Simulation summary

Formula	Symmetry	Functional	Remark	Result
orthorhombic Ti₂NbC₃	Pnma	r²SCAN+rVV10	-	work of adhesion to the MgO(001) surface from r2SCAN with the rVV10 van der Waals correction 2.27 J/m^2
Ca₂N contact to single-layer PtS₂	-	r²SCAN+rVV10	the sheet didn't stay whole	rigid work of separation 2.34 J/m^2; out-of-plane spacing between the 2D layer and the electrode 2.23 Å; contact work function 3.61 eV; VL shift on addition of the two-dimensional layer 1.45 eV
Fm-3m CaS(100) on F-43m BeS(110)	-	r²SCAN+rVV10	-	work of interfacial separation 0.286 J/m^2; minimum interfacial distance 2.18 Å; interfacial dipole -0.757 eV
trigonal Mg₄Ta₂O₉(0001)/cubic CdTe(111)B heterojunction	-	r²SCAN+rVV10 with HSE06 band edges	-	valence-band offset (Mg₄Ta₂O₉ minus CdTe) -2.90 eV; conduction-band offset (Mg₄Ta₂O₉ minus CdTe) 1.70 eV